Computed values

Formula	Space group	System	Theory	Result
CaSnN2	R-3m	at 300 K	r2SCAN	frequency below which heat is carried (50%) 109 cm-1; frequency below which heat is carried (90%) 246 cm-1
SrBiO3	P21/c	-	r2SCAN	Frohlich coupling (hole) 2.3; Frohlich coupling (electron) 1.2